{"formula": "Ru8Ga", "sg": "I4/mmm", "xc": "PET-OMat-S (machine-learned potential)", "shear modulus (Hill average) [GPa]": 127.4, "Young's modulus (Hill average) [GPa]": 327.6, "elastic constant C11 [GPa]": 410.9, "elastic constant C12 [GPa]": 165.8, "elastic constant C13 [GPa]": 185.3, "elastic constant C33 [GPa]": 394.0}
{"formula": "Cd4MgS3Te2", "sg": "Cm", "xc": "MACE-MPA-0 (machine-learned potential)", "shear modulus (Hill average) [GPa]": 14.42, "Young's modulus (Hill average) [GPa]": 38.93, "Poisson's ratio (Hill average)": 0.350, "longitudinal speed of sound in a polycrystal [km/s]": 3.673, "transverse speed of sound in a polycrystal [km/s]": 1.764, "elastic Debye temperature [K]": 190.9}
{"formula": "KInI3", "sg": "R-3", "xc": "LDA", "shear modulus (Hill average) [GPa]": 3.91, "Young's modulus (Hill average) [GPa]": 10.96, "elastic constant C11 [GPa]": 28.13, "elastic constant C12 [GPa]": 16.39, "elastic constant C13 [GPa]": 16.36}
{"formula": "LiIrS2", "sg": "P-3m1", "xc": "MACE-MPA-0+D3(BJ) (machine-learned potential)", "shear modulus (Hill average) [GPa]": 42.53, "Young's modulus (Hill average) [GPa]": 106.2, "elastic constant C11 [GPa]": 207.6, "elastic constant C12 [GPa]": 81.11, "elastic constant C13 [GPa]": 41.64, "elastic constant C33 [GPa]": 53.56}
{"formula": "Nb2SeS", "sg": "Cm", "xc": "SevenNet-l3i5 (machine-learned potential)", "shear modulus (Hill average) [GPa]": 41.95, "Young's modulus (Hill average) [GPa]": 114.2, "highest zone-centre vibration of the computed cell [cm⁻¹]": 279.0, "energy relative to the Pmm2 order with 25% unlike pairs [meV/atom]": -0.468, "Poisson's ratio (Hill average)": 0.362, "longitudinal speed of sound in a polycrystal [km/s]": 5.213}
{"formula": "Mn2Fe3Ni3", "sg": "R-3m", "xc": "PET-OMat-S (machine-learned potential)", "shear modulus (Hill average) [GPa]": 108.1, "Young's modulus (Hill average) [GPa]": 247.3, "elastic constant C11 [GPa]": 283.0, "elastic constant C12 [GPa]": 46.56, "elastic constant C13 [GPa]": 6.60, "elastic constant C33 [GPa]": 356.4}
{"formula": "Ca2CdO3", "sg": "Immm", "xc": "r²SCAN", "shear modulus (Hill average) [GPa]": 69.39, "Young's modulus (Hill average) [GPa]": 175.8, "Poisson's ratio (Hill average)": 0.267, "longitudinal speed of sound in a polycrystal [km/s]": 6.642, "transverse speed of sound in a polycrystal [km/s]": 3.747}
{"formula": "LaY2O4", "sg": "Cmcm", "case": "fixed LaSc2O4 cell", "xc": "SevenNet-0 (machine-learned potential)", "shear modulus (Hill average) [GPa]": 17.54, "Young's modulus (Hill average) [GPa]": 51.24, "Poisson's ratio (Hill average)": 0.460, "longitudinal speed of sound in a polycrystal [km/s]": 5.845, "transverse speed of sound in a polycrystal [km/s]": 1.584, "elastic Debye temperature [K]": 229.3}
{"formula": "Cu2GeSSe2", "sg": "Cmc21", "xc": "PET-MAD-S 1.6 (machine-learned potential)", "shear modulus (Hill average) [GPa]": 27.48, "Young's modulus (Hill average) [GPa]": 72.44, "Poisson's ratio (Hill average)": 0.318, "longitudinal speed of sound in a polycrystal [km/s]": 4.416, "transverse speed of sound in a polycrystal [km/s]": 2.282, "elastic Debye temperature [K]": 278.2}
{"formula": "Na2ScPSe2S2", "sg": "P2/m", "xc": "PET-MAD-S 1.6 (machine-learned potential)", "shear modulus (Hill average) [GPa]": 34.62, "Young's modulus (Hill average) [GPa]": 84.38, "Poisson's ratio (Hill average)": 0.219, "longitudinal speed of sound in a polycrystal [km/s]": 5.330, "transverse speed of sound in a polycrystal [km/s]": 3.198, "elastic Debye temperature [K]": 381.2}
{"formula": "Y2Mn3CoSi4", "sg": "P-4m2", "xc": "SevenNet-l3i5 (machine-learned potential)", "shear modulus (Hill average) [GPa]": 63.12, "Young's modulus (Hill average) [GPa]": 163.1, "elastic constant C11 [GPa]": 205.2, "elastic constant C12 [GPa]": 99.16, "elastic constant C13 [GPa]": 95.12, "elastic constant C33 [GPa]": 189.0}
{"formula": "Ta7Fe", "sg": "I4/mmm", "xc": "PET-OMat-S (machine-learned potential)", "shear modulus (Hill average) [GPa]": 47.87, "Young's modulus (Hill average) [GPa]": 132.7, "elastic constant C11 [GPa]": 255.3, "elastic constant C12 [GPa]": 169.7, "elastic constant C13 [GPa]": 156.8, "elastic constant C33 [GPa]": 261.9}
{"formula": "Mg2ScHg", "sg": "I4/mmm", "xc": "PET-OMat-S (machine-learned potential)", "shear modulus (Hill average) [GPa]": 25.13, "Young's modulus (Hill average) [GPa]": 64.92, "elastic constant C11 [GPa]": 103.9, "elastic constant C12 [GPa]": 15.88, "elastic constant C13 [GPa]": 43.37, "elastic constant C33 [GPa]": 59.43}
{"formula": "RbGdSeS", "sg": "P2/m", "case": "fixed CsGdSeS cell", "xc": "SevenNet-l3i5+D3(BJ) (machine-learned potential)", "shear modulus (Hill average) [GPa]": 18.88, "Young's modulus (Hill average) [GPa]": 46.03, "Poisson's ratio (Hill average)": 0.219, "longitudinal speed of sound in a polycrystal [km/s]": 3.315, "transverse speed of sound in a polycrystal [km/s]": 1.989, "elastic Debye temperature [K]": 209.1}
{"formula": "Y3In2N5", "sg": "Immm", "xc": "GGA-PBEsol", "shear modulus (Hill average) [GPa]": 103.4, "Young's modulus (Hill average) [GPa]": 257.5, "Poisson's ratio (Hill average)": 0.245, "longitudinal speed of sound in a polycrystal [km/s]": 6.674, "transverse speed of sound in a polycrystal [km/s]": 3.880}
{"formula": "Nb4Ti4Ru4Al3Ga", "sg": "P-43m", "xc": "PET-OMat-S (machine-learned potential)", "shear modulus (Hill average) [GPa]": 58.61, "Young's modulus (Hill average) [GPa]": 157.4, "elastic constant C11 [GPa]": 215.7, "elastic constant C12 [GPa]": 142.1, "elastic constant C44 [GPa]": 80.05, "Poisson's ratio (Hill average)": 0.343}
{"formula": "SrPdIn", "sg": "Pnma", "xc": "SevenNet-l3i5 (machine-learned potential)", "shear modulus (Hill average) [GPa]": 12.46, "Young's modulus (Hill average) [GPa]": 34.50, "Poisson's ratio (Hill average)": 0.384, "longitudinal speed of sound in a polycrystal [km/s]": 3.157, "transverse speed of sound in a polycrystal [km/s]": 1.368, "elastic Debye temperature [K]": 156.0}
{"formula": "BaRhO6I", "sg": "P312", "xc": "r²SCAN", "shear modulus (Hill average) [GPa]": 39.59, "Young's modulus (Hill average) [GPa]": 105.1, "elastic constant C11 [GPa]": 196.1, "elastic constant C12 [GPa]": 108.4, "elastic constant C13 [GPa]": 57.71, "elastic constant C33 [GPa]": 121.8}
{"formula": "Ta4Nb3W", "sg": "P4/mmm", "xc": "PET-MAD-S 1.6 (machine-learned potential)", "shear modulus (Hill average) [GPa]": 33.72, "Young's modulus (Hill average) [GPa]": 93.25, "elastic constant C11 [GPa]": 175.3, "elastic constant C12 [GPa]": 112.2, "elastic constant C13 [GPa]": 113.5, "elastic constant C33 [GPa]": 166.1}
{"formula": "BaTiO3", "sg": "Pm-3m", "case": "external pressure of 12 GPa", "xc": "rigid-ion Morse (force field)", "shear modulus (Hill average) [GPa]": 108.7, "Young's modulus (Hill average) [GPa]": 279.4, "elastic constant C11 [GPa]": 309.4, "elastic constant C12 [GPa]": 171.1, "elastic constant C44 [GPa]": 147.1, "Poisson's ratio (Hill average)": 0.286, "measured": "BaTiO3 (P4mm) at ambient pressure: shear modulus 38 GPa (ceramic, 298 K, about 99% dense, ultrasonic); BaTiO3 (cubic, Pm-3m) at ambient pressure: Young's modulus 120 GPa (ceramic, above Tc), C11 214 GPa, C12 140 GPa, C44 119 GPa; BaTiO3 (tetragonal, P4mm) at ambient pressure: Poisson's ratio 0.332 (293 K, polycrystal average from single-crystal data)"}
{"formula": "Ta2O5", "sg": "C2/m", "xc": "rVV10", "shear modulus (Hill average) [GPa]": 56.41, "Young's modulus (Hill average) [GPa]": 154.8, "Poisson's ratio (Hill average)": 0.372, "longitudinal speed of sound in a polycrystal [km/s]": 6.130, "transverse speed of sound in a polycrystal [km/s]": 2.770, "elastic Debye temperature [K]": 383.5, "measured": "Ta2O5 (phase not stated): shear modulus 58 GPa (effective C44 of textured sputtered film, surface acoustic waves), Young's modulus 133 GPa (film, dual ion beam sputtered), Poisson's ratio 0.29 (film), longitudinal speed of sound 4.8 km/s (textured polycrystalline sputtered film), transverse speed of sound 2.6 km/s (textured polycrystalline sputtered film)"}
{"formula": "Hg2Zn3Se2STe2", "sg": "P1", "case": "59% unlike-species pairs, P1 ordering", "xc": "SevenNet-l3i5 (machine-learned potential)", "shear modulus (Hill average) [GPa]": 16.64, "Young's modulus (Hill average) [GPa]": 44.53, "highest zone-centre vibration of the computed cell [cm⁻¹]": 264.2, "energy relative to the Cm order with 46% unlike pairs [meV/atom]": 1.265, "Poisson's ratio (Hill average)": 0.338, "longitudinal speed of sound in a polycrystal [km/s]": 3.301}
{"formula": "Mn4TaNbO9", "sg": "P3c1", "xc": "PET-OMat-S (machine-learned potential)", "shear modulus (Hill average) [GPa]": 54.09, "Young's modulus (Hill average) [GPa]": 143.6, "elastic constant C11 [GPa]": 236.4, "elastic constant C12 [GPa]": 121.0, "elastic constant C13 [GPa]": 83.13, "elastic constant C33 [GPa]": 210.3}
{"formula": "Mn4PdFe", "sg": "Amm2", "xc": "MACE-MPA-0 (machine-learned potential)", "shear modulus (Hill average) [GPa]": 58.53, "Young's modulus (Hill average) [GPa]": 148.2, "Poisson's ratio (Hill average)": 0.266, "longitudinal speed of sound in a polycrystal [km/s]": 4.593, "transverse speed of sound in a polycrystal [km/s]": 2.595, "elastic Debye temperature [K]": 373.6}
{"formula": "Ru3CuGa4", "sg": "R-3m", "xc": "SevenNet-l3i5 (machine-learned potential)", "shear modulus (Hill average) [GPa]": 25.77, "Young's modulus (Hill average) [GPa]": 73.29, "elastic constant C11 [GPa]": 186.0, "elastic constant C12 [GPa]": 147.8, "elastic constant C13 [GPa]": 131.9, "elastic constant C33 [GPa]": 221.0}
{"formula": "Hg3Zn4S3Te4", "sg": "R3m", "xc": "Stillinger-Weber (force field)", "shear modulus (Hill average) [GPa]": 22.20, "Young's modulus (Hill average) [GPa]": 60.25, "elastic constant C11 [GPa]": 106.2, "elastic constant C12 [GPa]": 57.95, "elastic constant C13 [GPa]": 51.06, "elastic constant C33 [GPa]": 101.1}
{"formula": "Ti4IrAu", "sg": "P4/mmm", "xc": "SevenNet-0 (machine-learned potential)", "shear modulus (Hill average) [GPa]": 34.13, "Young's modulus (Hill average) [GPa]": 95.56, "elastic constant C11 [GPa]": 191.8, "elastic constant C12 [GPa]": 145.9, "elastic constant C13 [GPa]": 143.2, "elastic constant C33 [GPa]": 185.1}
{"formula": "Na2In2S3Te", "sg": "C2", "case": "fixed Ag2In2S3Te cell", "xc": "PET-OMat-S (machine-learned potential)", "shear modulus (Hill average) [GPa]": 7.03, "Young's modulus (Hill average) [GPa]": 19.77, "Poisson's ratio (Hill average)": 0.405, "longitudinal speed of sound in a polycrystal [km/s]": 3.418, "transverse speed of sound in a polycrystal [km/s]": 1.364, "elastic Debye temperature [K]": 152.5}
{"formula": "Ga4PAsBiSb", "sg": "Pm", "xc": "PET-MAD-S 1.6 (machine-learned potential)", "shear modulus (Hill average) [GPa]": 32.41, "Young's modulus (Hill average) [GPa]": 80.99, "Poisson's ratio (Hill average)": 0.249, "longitudinal speed of sound in a polycrystal [km/s]": 4.111, "transverse speed of sound in a polycrystal [km/s]": 2.375, "elastic Debye temperature [K]": 265.5}
{"formula": "InGaSb2", "sg": "P-4m2", "xc": "PET-OMat-S (machine-learned potential)", "shear modulus (Hill average) [GPa]": 17.72, "Young's modulus (Hill average) [GPa]": 47.43, "Poisson's ratio (Hill average)": 0.338, "longitudinal speed of sound in a polycrystal [km/s]": 3.288, "transverse speed of sound in a polycrystal [km/s]": 1.625, "elastic Debye temperature [K]": 182.2}
{"formula": "CsHF2", "sg": "P63/mmc", "xc": "Hartree-Fock", "shear modulus (Hill average) [GPa]": 2.54, "Young's modulus (Hill average) [GPa]": 7.18, "elastic constant C11 [GPa]": 19.01, "elastic constant C12 [GPa]": 10.27, "elastic constant C13 [GPa]": 10.38}
{"formula": "LuScH2Br4", "sg": "P-6", "xc": "SevenNet-l3i5+D3(BJ) (machine-learned potential)", "shear modulus (Hill average) [GPa]": 20.69, "Young's modulus (Hill average) [GPa]": 52.23, "highest zone-centre vibration of the computed cell [cm⁻¹]": 1498, "energy relative to the P-6m2 order [meV/atom]": -4.895, "Poisson's ratio (Hill average)": 0.262}